Computed values

At the SevenNet-l3i5 (machine-learned potential) level, the (112̄0) Ni₂CuAl₂ surface (space group P3m1) (5.9 Å thick layer) shows a surface energy per unit area of 1.48 J/m^2.

According to MS-PBEl, the (001) Hf₄AuS₈ surface (space group F4̄3m) (15.6 Å thick layer) (remark: doubtful: it includes the strain energy of another functional's geometry) has a surface energy per unit area of 0.29 J/m^2.

According to HSE06, the (100) surface of TiNb5 (space group Cmmm) (4.6 Å film) (remark: doubtful: it includes the strain energy of another functional's geometry) has a surface energy per unit area of 2.19 J/m^2.

At the r2SCAN level, the (101) surface of TiBi2 (space group I4/mcm) (4.5 Å film) shows a surface energy per unit area of 0.58 J/m^2.

At the PBEsol level, the (100) NpAs₂ surface (space group P4/nmm) (9.8 Å thick layer) shows a surface energy per unit area of 1.46 J/m^2.

According to optB86b-vdW, the (0001) La₂O₃ surface (space group R3̄c) (10.3 Å thick layer) (remark: doubtful: it includes the strain energy of another functional's geometry) has a surface energy per unit area of 1.20 J/m^2.

At the LDA level, the (001) TaCo₂B₄ surface (space group Immm) (12.4 Å thick layer) (remark: doubtful: it includes the strain energy of another functional's geometry) shows a surface energy per unit area of 3.05 J/m^2.

At the PBEsol level, the (110) Sc₂TiAs₃ surface (space group I4/mmm) (10.6 Å thick layer) shows a surface energy per unit area of 0.69 J/m^2.